First-principles data

mBEEF run on Ga₆RuSr₂ [No. 147] finished: DOS within ~0.4 eV of E_F = 0.430 states/eV per atom